Calculated properties

## monoclinic La$_{5}$NO$_{2}$Se$_{2}$S$_{2}$ [C2/m]
DFT-PBEsol results
direction-averaged hole mass m$_{h}$ (harmonic mean): 2.070 m₀
ΔE$_{mix}$ vs. C2/m La$_{5}$NO$_{2}$S$_{4}$ and C2/m La$_{5}$NO$_{2}$Se$_{4}$: -3.747 meV/atom

## monoclinic InAl$_{5}$Se$_{5}$S [Cm]
rev-vdW-DF2 results
direction-averaged hole mass m$_{h}$ (harmonic mean): 0.386 m₀

## rhombohedral CdI$_{2}$ [R$\bar{3}$m], freestanding sheet, 1 layer
rVV10 results
direction-averaged hole mass m$_{h}$ (harmonic mean): 1.967 m₀

## trigonal BaVRuO$_{6}$ [P312]
DFT (r2SCAN) results
remark: not the ground state
direction-averaged hole mass m$_{h}$ (harmonic mean): 1.217 m₀
maximum local spin moment: 1.730 μB

## GaAlS3 [Cmc21], sheet, 2 layers
TASK results
direction-averaged hole mass m$_{h}$ (harmonic mean): 1.724 m₀

## orthorhombic RbLiH$_{2}$Br$_{4}$ [I222]
TASK results
remark: doubtful
direction-averaged hole mass m$_{h}$ (harmonic mean): 1.264 m₀

## orthorhombic Zn$_{2}$GaNO$_{2}$ [Cmc2$_{1}$]
DFT-PBEsol results
direction-averaged hole mass m$_{h}$ (harmonic mean): 0.568 m₀

## triclinic MgBeSi$_{2}$AsP$_{3}$ [P1]
DFT (r2SCAN) results
direction-averaged hole mass m$_{h}$ (harmonic mean): 0.363 m₀
Hill-averaged shear modulus G$_{H}$: 49.91 GPa
modulus of elasticity (Hill average): 125.2 GPa
ΔE$_{mix}$ vs. I$\bar{4}$ MgBeSi$_{2}$As$_{4}$ and I$\bar{4}$ MgBeSi$_{2}$P$_{4}$: 3.253 meV/atom
isotropic Poisson ratio (VRH): 0.254
polycrystalline longitudinal elastic wave velocity v$_{l}$: 7.397 km s⁻¹

## rhombohedral ordered Sn$_{2.5}$Si$_{0.5}$N$_{4}$ [R$\bar{3}$m]
DFT (r2SCAN) results
direction-averaged hole mass m$_{h}$ (harmonic mean): 0.803 m₀
ΔE$_{mix}$ vs. Fd$\bar{3}$m Si$_{3}$N$_{4}$ and Fd$\bar{3}$m Sn$_{3}$N$_{4}$: 94.54 meV/atom

## monoclinic Pb$_{5}$SnSe$_{4}$S$_{2}$ [P2/m]
DFT (r2SCAN) results
remark: doubtful
direction-averaged hole mass m$_{h}$ (harmonic mean): 0.106 m₀

## orthorhombic AgAlSe$_{2}$ [Pna2$_{1}$]
DFT-PBEsol results
direction-averaged hole mass m$_{h}$ (harmonic mean): 0.382 m₀

## cubic TiIrZnGa [F$\bar{4}$3m]
MS-PBEl results
direction-averaged hole mass m$_{h}$ (harmonic mean): 0.443 m₀

## orthorhombic MoSSe [Pnnm]
r2SCAN+D3(BJ) results
direction-averaged hole mass m$_{h}$ (harmonic mean): 0.833 m₀

## monoclinic Lu$_{2}$Ge$_{2}$O$_{7}$ [C2/m]
DFT-PBEsol results
remark: doubtful
direction-averaged hole mass m$_{h}$ (harmonic mean): 2.715 m₀

## tetragonal Ga$_{4}$GeSb$_{2}$Te [I$\bar{4}$2m]
DFT (r2SCAN) results
direction-averaged hole mass m$_{h}$ (harmonic mean): 0.074 m₀

## monoclinic HfSSe [C2/m], freestanding sheet, 1 layer
mTASK results
direction-averaged hole mass m$_{h}$ (harmonic mean): 0.239 m₀